Simulation summary

[EAM (force field)] face-centered cubic Cu: structural energy difference ΔE relative to the hcp phase = -7.92 meV per atom
[PET-OMat-S (machine-learned potential)] face-centered cubic Ru: structural energy difference ΔE relative to the hcp phase = 116.2 meV per atom
[PET-OMAD-S (machine-learned potential)] Ti (space group No. 225): structural energy difference ΔE relative to the hcp phase = 55.71 meV per atom